MgO in Fm-3m, Tc on Mg's site, in its lowest form at each charge by DD-r2SCAN (remark: the supercell may bias an open shell's anisotropy; not checked against measurements) -> min. slope of formation energy vs. (001) biaxial tensile strain across orientational variants of the defect, charge 0 -64 meV/%, largest (most positive or least negative) strain derivative of the formation energy among defect orientations, (001) biaxial tension, q = 0 -33 meV/%, minimum ∂E_form/∂ε over orientations, uniaxial tension along [110] with lateral relaxation, charge state 0 -30 meV/%, rate of change of the formation energy with uniaxial-stress tensile strain along [110], q = 0, highest value over orientations -15 meV/%
monoclinic hafnium dioxide in P2_1/c, oxygen divacancy (VO–VO), global-minimum configuration found for each charge state by r2SCAN meta-GGA (remark: the pair may not be bound; the supercell may bias an open shell's anisotropy; not checked against measurements) -> sensitivity of the defect formation energy to biaxial tensile strain in the (001) plane, charge state +3, electron chemical potential at the VBM 53 meV/%, dE^f/dε under [100] uniaxial tension, charge state +3, EF = EV 94 meV/%
alpha-aluminium oxide in R-3c, substitutional manganese on the aluminum site (MnAl), global-minimum configuration found for each charge state by HSE06 hybrid DFT (remark: the supercell may bias an open shell's anisotropy; not checked against measurements) -> sensitivity of the defect formation energy to biaxial tensile strain in the (001) plane, charge state +1, electron chemical potential at the VBM 52 meV/%, dE^f/dε under [100] uniaxial tension, charge state +1, EF = EV 18 meV/%
InGaZnO4 in P2/m, Tc on Ga's site, with its cations ordered, in its lowest form at each charge by HSE06 hybrid DFT (remark: the supercell may bias an open shell's anisotropy; not checked against measurements) -> sensitivity of the defect formation energy to biaxial tensile strain in the (001) plane, charge state +2, electron chemical potential at the VBM 73 meV/%, dE^f/dε under [100] uniaxial tension, charge state +2, EF = EV 4 meV/%